[r2SCAN molecular dynamics] F/SiO2(101) (α-cristobalite, F coverage 4.9 nm⁻²), one impact of a neutral 25 eV Ar atom, perpendicular incidence, path 0.67 Å from F lying 0.9 Å above the top and 1.21 Å from Si lying 0.6 Å below the top, slab temperature 0 K (remark: one trajectory, not a mean): max. Ar depth relative to the highest host atom (positive below, negative above) = -0.54 angstrom, distance of closest approach between the projectile and any F atom = 1.59 angstrom, distance of closest approach between the projectile and any O atom = 2.12 angstrom, distance of closest approach between the projectile and any Si atom = 2.26 angstrom, highest single-atom silicon recoil energy in the target = 7.38 eV, highest single-atom oxygen recoil energy in the target = 4.91 eV
[ωB97M-V/SMD//B3LYP-D4] the second intermediate in the aqueous cleavage of the Si-N bond of SiF3-N(CH3)2 (a cluster model of SiCN) by water (helped by H3PO4), 3 further explicit waters, etchant at 1 mol/L, associative path; at this point: adduct: Wiberg bond index (WBI) for the Si-N bond to the departing group = 0.44, IAO charge on the central Si atom = 1.93 e, IAO charge q(N) of the leaving atom = -0.48 e